Calculated properties

- zinc-blende Si0.5Ge0.5 (space group F-43m), phosphorus-for-germanium substitution, ordered alloy phase, tetrahedral (Td) center, charge state +1: HSE06 at r2SCAN's lattice P–Si separation averaged over 4 neighbours of the defect's phosphorus atom (64-site supercell, single-k-point sampling) 2.359 Å